First-principles data

| Compound | Space group | Case | Theory | Specific surface energy [J m⁻²] |
|---|---|---|---|---|
| Mo2Nb2W | #166 | (0001) facet, 9.2 Å film | PET-MAD-S 1.6 (machine-learned potential) | 3.24 |